{"compound": "chalcopyrite CuGaTe2", "system": "Se replacing Cu, 1 in 16", "method": "N12", "net spin moment of the cell [μB]": 1, "largest spin moment on one atom [μB]": 0.247}
{"compound": "CuGeP2", "space_group": "I-42d", "system": "(110) surface, 3.7 Å film", "method": "DFT-r2SCAN", "computed band gap [eV]": 0.00}
{"compound": "Ti3Cu2Al4", "space_group": "C2/m", "method": "DFT-r2SCAN", "volume [Å³ per atom]": 15.0}
{"compound": "CoC6N6H8O2", "space_group": "C2/m", "system": "neutral N vacancy (next to 1 C), 46-atom cell", "method": "vdW-DF2", "remark": "doubtful", "computed widest gap near the Fermi level [eV]": 0.791}